DFT results

According to DD-RSH-CAM, Rh replacing Ti (RhTi) in rutile TiO2 (remark: a charge may not be stable) has a full width at half maximum of the emission band at 300 K for electron capture at charge 0 of 0.63 eV.
At the DFT-HSE06 level, the Ru interstitial (Ru(i)) in ordered Mg0.25Zn0.75Se (P-43m) (alloy with an ordered atomic arrangement) (remark: a lower state may be missing; this method missed its lab check on levels) shows a full width at half maximum of the emission band at 300 K for electron capture at charge +2 of 0.40 eV.
According to DD-RSH-CAM, Ir replacing Al (IrAl) in ordered In0.25Al0.75P (P-43m) (alloy with an ordered atomic arrangement) has a full width at half maximum of the emission band at 300 K for electron capture at charge +1 of 0.23 eV.
At the DD-RSH-CAM level, the Ag interstitial (Ag(i)) in tetragonal TiBaO3 (remark: the perfect host is probably unstable at 0 K; a lower state may be missing; this method missed its lab check on levels) shows a free-to-bound emission linewidth at 300 K (hole capture in charge state +1) of 0.66 eV.
At the DD-RSH-CAM level, Pt replacing Y (PtY) in rhombohedral YOF (R-3m) shows a full width at half maximum of the emission band at 300 K for electron capture at charge 0 of 0.78 eV.
At the DD-RSH-CAM level, Br replacing O (BrO) in molybdite (MoO3) (at the 4c position, 1 × Mo at ⟨d⟩ = 1.67 Å) (remark: a lower state may be missing; the carriers may be the host's own; a charge may not be stable; this method missed its lab check on levels) shows a free-to-bound emission linewidth at 300 K (hole capture in charge state 0) of 0.59 eV.
At the DD-RSH-CAM level, Ta replacing Ge (TaGe) in ordered GeSe0.25S0.75 (P-1) (ordered-alloy cell, site 2i, S coordination number 3, mean interatomic distance to these S atoms 2.44 Å) shows a full width at half maximum of the emission band at 300 K for electron capture at charge +1 of 0.25 eV.
At the DFT-HSE06 level, Er replacing Be (ErBe) in wurtzite BeO (remark: the carriers may be the host's own; this method missed its lab check on levels) shows a free-to-bound emission linewidth at 300 K (hole capture in charge state 0) of 0.82 eV.
According to DD-RSH-CAM, Ir on Mg's site in MgZnSe2 (P-4m2) (an ordered alloy) has a full width at half maximum of the emission band at 300 K for electron capture at charge +1 of 0.39 eV.
At the DD-RSH-CAM level, Bi replacing B (BiB) in Al7BN8 (Cm) (alloy with an ordered atomic arrangement) shows a full width at half maximum of the emission band at 300 K for electron capture at charge +1 of 0.60 eV.
At the DD-RSH-CAM level, Er replacing Al (ErAl) in alpha-AlF3 shows a full width at half maximum of the emission band at 300 K for electron capture at charge +1 of 1.06 eV.
At the DD-RSH-CAM level, interstitial W in Ga3AlP4 (P-43m) (an ordered alloy) (remark: a lower state may be missing; this method missed its lab check on levels) shows a free-to-bound emission linewidth at 300 K (hole capture in charge state 0) of 0.22 eV.